| Compound | Space group | System | Theory | Remark | Result |
|---|---|---|---|---|---|
| O in place of one Ti atom 0.2 Å below the Si/Ti-terminated Ti5Si3(0001) surface | - | O relaxes off the site | rev-vdW-DF2 | this method missed its lab check on pure metals; reference state: metastable, as the impurity lies lower away from the site | impurity segregation energy, E(this site) − E(same site type 5.1 Å deep) -1.69 eV |
| NH overlayer on CoAl(110) with both Al and Co exposed | - | periodic surface cell of 0.91 square nanometres | rev-vdW-DF2 | not checked against measurements; the surface itself rearranges; may be far too high, as forms that rebuild the surface were set aside | average formation energy per adsorbate at a coverage of 15.4 nm⁻², relative to gas-phase NH₃ and H₂ 0.38 eV |
| gas-phase dissociative ionization e⁻ + Ta(NtBu)H → Ta(NtBu) + H⁺ + 2 e⁻ | - | - | B2GP-PLYP-D3(BJ)//ωB97X-D3(BJ) | not checked against measurements; a ground state's spin is unsure; lacks the spin-orbit correction | 0 K thermochemical threshold energy 16.16 eV |
| the reaction Cu(CH3CH(CH2)CH3)* + H* → Cu* + CH3CH(CH3)CH3* on Al-terminated θ-CuAl2(001) | - | - | rev-vdW-DF2 | - | transition-state Cu–C bond length for the bond being broken 2.10 Å; r(C···H) of the newly forming bond in the transition structure 1.70 Å; absolute value of the transition-state imaginary frequency, frozen slab 1061 cm⁻¹; net Bader charge of the adsorbate at the transition state -0.88 e; zero-point vibrational energy correction to the forward reaction barrier 0.01 eV |
| metal–ferroelectric–metal stack (Pca2_1 Hf₀.₅Zr₀.₅O₂ (001) film, NbN (001) electrodes, short-circuited) | - | 8-cation-layer ordered-alloy film, NaCl-type NbN coherently strained to it, single domain, atomically abrupt interfaces, cubic fluorite as the polarization reference | PBEsol with a finer k-mesh on r²SCAN+rVV10 geometries | the same calculation in HSE06 missed its lab check; the electrode is strained by up to 6.6%; the film became distorted at an interface | electron barrier height for polarization directed away from the interface 1.83 eV; electron barrier height for polarization directed toward the interface 1.10 eV; Schottky barrier for holes Φ_Bp (P away from the contact) 2.20 eV; hole SBH at the interface on the head side of the polarization vector 2.93 eV |
| F–Tl pair (neutral atoms, isolated) | - | state: lowest found, energy reference: free atoms | scalar-relativistic Hartree-Fock | not checked against measurements; lacks spin-orbit coupling, which matters here | interaction energy at a separation of 1.5 Å 4.691 eV; interaction energy at a separation of 1.6 Å 1.136 eV; interaction energy at a separation of 1.8 Å -2.215 eV |
| one Mo atom on free-standing monolayer 1H-MoTe2 with two Te vacancies, one in each face and as close as they can be | - | at the transition state for passing through | r²SCAN+rVV10 | the top is a crossing of two electronic states | perpendicular distance from the mid-plane of the sheet 1.63 Å; Bader effective charge of Mo, positive for electron loss 0.34 e; atomic moment of molybdenum by Hirshfeld analysis 0.87 μ_B; net magnetic moment (spin) 0 μ_B; shortest Mo–Mo interatomic distance 2.34 Å; shortest Mo–Te distance d_min 2.69 Å |
| adsorbate-free Ru(0001) surface | - | ordered monolayer of the thiol C4H10S (R-SH → RS* + ½ H2, R = butyl), molecules packed at 4.54 per nm², 2 to a cell | rev-vdW-DF2 | this kind of calculation missed its lab check | film thickness from the topmost atom of the uncoated substrate to the topmost atom of the monolayer, ignoring hydrogen 5.9 Å |
| PdHg | P213 | r2SCAN structure | PBEsol + Boltzmann transport with a constant mean free path | the same calculation in r2SCAN missed its lab check | weak-field ordinary Hall coefficient at 295 K -0.838 ×10⁻¹⁰ m³/C |
| GaAs (F-43m) with 6.25% of the Ga atoms replaced by Sn (1.4×10²¹ cm⁻³) | - | periodic dopants in the neutral charge state, lattice vectors of the r2SCAN-relaxed undoped host, spin-orbit effects omitted | DFT (r2SCAN) | not checked against measurements | VBM energy of the doped crystal relative to the pristine VBM, after alignment at the host cores -0.073 eV; retained spectral weight at the valence band maximum (VBM) 99 %; fraction of the valence band edge state on tin 1.7 %; conduction-band shift ΔE_c relative to the undoped crystal, aligned at the host cores -0.118 eV; conduction-band-edge spectral weight after doping 98 %; Sn-projected weight of the conduction-band edge 4.8 % |
| the reaction Si2H6* + F* → SiH3SiH2* + HF* on Si-terminated C49-TiSi2(021) (axes a < c < b) | - | - | RPBE//rev-vdW-DF2 | a lower path, on which other bonds change too, may exist | activation barrier from reactants adsorbed at infinite separation 1.31 eV |
| the aqueous cleavage of the Si-O bond of Si(NHSiH3)2(OH)-OSiH3 (a cluster model of silicon oxynitride) by acid hydrolysis with H3O⁺ | - | 3 further explicit waters, etchant at 1 mol/L, associative path | r²SCAN-D4/SMD//B3LYP-D4 | this method missed its lab check | Gibbs free energy of association of the separated reactants into the reactant complex at 25 °C 25.3 kJ/mol; activation free energy from the separated reactants to the first transition state (Si–O bond formation) at 25 °C 53.6 kJ/mol; free-energy difference at 25 °C (first intermediate, an adduct, minus separated reactants) 28.8 kJ/mol; Gibbs free energy change from the isolated reactants to the second transition state (involving 3 H transfers) at 25 °C 50.1 kJ/mol; second-intermediate free energy referenced to the free reactants (adduct, 25 °C) 1.5 kJ/mol; Gibbs free energy of TS3 (Si-O bond formation) relative to the separated reactants at 25 °C 47.7 kJ/mol |
| bare Cu(111) | - | reaction AlMe2(OiPr) → AlMe(OiPr)* + Me* (AlMe2(OiPr) = isopropoxodimethylaluminium) at a full inhibitor layer of acetic acid (bound by AcOH → C2H3O2* + ½ H2; 6.7 per nm²), less one molecule per cell,, 1.48 nm² cell | r²SCAN+rVV10 | not checked against measurements; the inhibitors move aside, over an unknown barrier | E(adsorbed products) − E(separated reactants) -2.17 eV |
| HfZrO4 | P21 | S on O's site, an ordered alloy, on the 2a site with 2 Zr + 1 Hf + 1 O neighbours at a mean 2.21 Å | DD-RSH-CAM | - | d_min(S–O), q = +4 1.56 Å; Δr(S) from the lattice site, q = +4 1.23 Å; d_min(S–O), q = +2 1.66 Å; Δr(S) from the lattice site, q = +2 0.25 Å; d_min(S–Zr), q = 0 2.36 Å; Δr(S) from the lattice site, q = 0 0.44 Å |
| Ga₀.₇₅Sc₀.₂₅N:B (2.08 cat%), layered hexagonal structure with the layers fixed flat | - | fully relaxed, single Ga₃₅Sc₁₂BN₄₈ SQS | HSE06 on r²SCAN+rVV10 geometries | not checked against measurements | VBO vs. wurtzite phase, anion-site alignment 0.76 eV; conduction band minimum relative to that of the wurtzite phase, anion-aligned -0.07 eV |
| clean NiSi(010) (Pnma setting, b the shortest axis) | - | O atom (bonded to C; one of 4 alike) of intact adsorbed W(CO)6, 0.89 nm⁻² coverage | r²SCAN on r²SCAN+rVV10 geometries | the thin slab distorts; the surface is metastable, as it has a lower form; a bond of the surface opens | initial-state Bader charge of O (no core hole) -1.14 e; O Bader charge (core-hole state, incl. hole charge) -0.72 e; Bader electrons gained by the adsorbate upon core-hole creation (overestimates the charge transfer) 0.78; initial-state ΔBE(O 1s) range across like atoms (max − min) 0.71 eV |